Simulation summary

Q: What does rev-vdW-DF2 give for V_Ta⁰ (site 2 of 3) in Ta₅Ru₆Pt (C2/m) (24-atom host supercell)?
A: The density of states within about 0.4 eV of the Fermi level is 0.632 states/eV per atom.

Q: What does HSE06 give for ordered YMg₀.₅Zn₁₁.₅ (Cm)?
A: The density of states within about 0.4 eV of the Fermi level is 0.187 states/eV per atom.

Task: estimate the rVV10 result for ordered HfSe₁.₂₅Te₀.₇₅ (Pm).
Answer: density of states within about 0.4 eV of the Fermi level 0.179 states/eV per atom

Task: estimate the HSE06 result for Mg₂Rh₅ZnB₂ (P4/mbm).
Answer: density of states within about 0.4 eV of the Fermi level 0.252 states/eV per atom

Task: estimate the r2SCAN result for Tl substituting for Al (site 2 of 4) in Sr3MgAl8 (R3m) (1 in 32).
Answer: density of states within about 0.4 eV of the Fermi level 0.504 states/eV per atom

Task: estimate the HSE06 result for As_N (next to 6 Ta) in Ta₂MoN₃ (P6̄m2) (1-in-12 replacement).
Answer: density of states within about 0.4 eV of the Fermi level 0.239 states/eV per atom

Q: What does PBEsol give for Sb_Ge⁰ in V₆GeSb (Pm3̄) (32-atom host supercell)?
A: The density of states within about 0.4 eV of the Fermi level is 1.055 states/eV per atom.

Task: estimate the PBEsol result for V_C⁰ (next to 4 Nb and 2 Ta) in ordered Ta₀.₅Nb₁.₅C (Pmn2₁) (24-atom host supercell).
Answer: density of states within about 0.4 eV of the Fermi level 0.549 states/eV per atom

Q: What does r2SCAN+SOC give for Si_In in Mg₄In₃ (P6₃/m) (doped with 8.33% silicon)?
A: The density of states within about 0.4 eV of the Fermi level is 0.380 states/eV per atom.

Q: What does MS-B86bl give for Sb_P (4-fold site) in Sr₂Cu₄GeP₃ (P4̄m2) (1-in-12 replacement)?
A: The density of states within about 0.4 eV of the Fermi level is 0.293 states/eV per atom.

Task: estimate the MS0 result for LaLu₃Ni₄Sn₂ (Amm2).
Answer: density of states within about 0.4 eV of the Fermi level 0.590 states/eV per atom

Q: What does rev-vdW-DF2 give for Lu_W in WAl₅ (P6₃22) (1-in-8 replacement)?
A: The density of states within about 0.4 eV of the Fermi level is 0.254 states/eV per atom.